Computed values

C₂O₂N₂Br₂ (P2₁2₁2₁) by r2SCAN+rVV10 -> O–N nearest-neighbor distance 1.22 Å, C–N nearest-neighbor distance 1.30 Å, C–Br nearest-neighbor distance 1.83 Å